Computed values

1. bilayer of α-In2Se3 (fourfold side up) on α-In2Se3 (fourfold side down) in AbBcA AcBbA stacking, out-of-plane pressure of 0.5 GPa, stacking labeled bottom to top, anions in uppercase: optB86b-vdW (remark: not checked against measurements; a layer's own planes slip at some shifts, so it may keep its form only by symmetry; sensitive to the choice of valence shells) energy (enthalpy) relative to AbBcA BaCcB stacking 149.26 meV per unit cell, vertical distance between the nearest atomic planes of adjacent layers 3.662 Å
2. gaseous ReO3F⁺, doublet, cation of: fluorotrioxorhenium: ωB97X-D3(BJ) ∠(O–Re–O)_max 108 degrees
3. the gas-phase dissociative ionization e⁻ + IrFCl2 → IrCl2 + F⁺ + 2 e⁻: r2SCAN-D4//ωB97X-D3(BJ) (remark: not checked against measurements) thermochemical onset at 0 K 20.98 eV
4. O-covered Mo(110) (0.50 ML, threefold sites, 2×1), O atom (bonded to C, and to 3 Mo of the surface) of intact adsorbed hexafluoroacetylacetone (enol), θ = 0.89 nm⁻²: r2SCAN ΔSCF on r2SCAN+rVV10 geometries (remark: its lab check passed, but had no case like this; at best metastable, as a reacted form is lower) binding energy E_b of the oxygen 1s level with respect to the Fermi energy after calibration to one experimental line 532.21 eV
5. Ce-substituted ZrO₂ with the tetragonal P42/nmc structure and an Ce cation fraction of 18.8%, stress-free, Zr₂₆Ce₆O₆₄ SQS supercell, one configuration: GGA-PBEsol (remark: not checked against measurements) mean optical dielectric constant 6.06
6. dissociative electron capture by gaseous ScCl₂(SH) to give ScCl(SH)⁻ and atomic chlorine: ωB97M-V//ωB97X-D3(BJ) (remark: not checked against measurements) thermochemical onset at 0 K 3.64 eV
7. cubic V₃Zn₂N [P4₁32, #213], at the r2SCAN equilibrium geometry: PBEsol + Boltzmann transport with a constant relaxation time (remark: the same calculation in r2SCAN missed its lab check on Hall coefficients for a constant mean free path) weak-field ordinary Hall coefficient at 295 K -13.6 ×10⁻¹⁰ m³/C
8. amorphous InGaZnO_x (In/Ga/Zn molar ratio 3/1/1), Ga atom (bonded to 4 O; 3.14 Å from the defect) at an O vacancy holding one H (charge +1; as H on metal; the missing O was bonded to 2 In and 2 Zn; nearest metals Zn at 1.8 Å, In at 2.2 Å, Zn at 2.6 Å, In at 3.1 Å and Ga at 3.1 Å): r²SCAN (remark: such values missed their lab check; a learned potential made the glass) ⁷¹Ga quadrupolar coupling constant C_Q 8.8 MHz, EFG asymmetry parameter η 0.35
9. 4H-SiC(0001̄) with bilayer-height steps and H termination away from the reaction site, reaction H(g) + F* → HF(g) (abstraction by a radical) at a surface Si atom at a step's edge, Si-H at a neighbouring site, 2.62 nm² periodic surface cell: r2SCAN+rVV10 change in zero-point energy from the separated reactants to the separated products 0.17 eV
10. gas-phase reaction Ru(C6H6) + Si(NH2)4 → RuH(NHSi(NH2)3)(C6H6), second reactant: a molecular model of an amino group; surface modeled: silicon nitride: ωB97X-D3(BJ) internuclear distance of the reacting H–N bond in the second reactant 1.01 Å, Mayer's bond order for the reacting hydrogen-nitrogen bond in the second-listed reactant 0.95
11. Co at the Σ7 (111) twist grain boundary in fcc Cu, replacing Cu, 0.86 solute atoms per nm²: PBEsol + Landauer transport (remark: the same calculation in r2SCAN missed its lab check on pure metals' clean boundaries; the solute hardly binds there; the solute's site lies off the boundary plane; the solute changed the boundary's structure; what a magnetic solute adds depends strongly on the functional; may not be converged) spin-resolved specific resistance (spin up) 0.225 fΩ m², spin-down resistance-area product 0.517 fΩ m²
12. RhF₄ on the Al/Rh-terminated (110) surface of RhAl: detailed balance with unit sticking on rev-vdW-DF2 (remark: this method missed its lab check on binding energies) log₁₀ of the desorption rate coefficient in s⁻¹ at 200 °C -50.5, log₁₀ of the desorption rate coefficient in s⁻¹ at 300 °C -38.5, log₁₀ of the desorption rate coefficient in s⁻¹ at 400 °C -30.1